Computed values

According to HSE06, Ba2Bi2O5 in P21/c has a formation energy from the elements of -1.90 eV per atom. At the vdW-DF-cx level, Cu2MgIn2S5 in C2221 shows a formation energy from the elements of -0.69 eV per atom.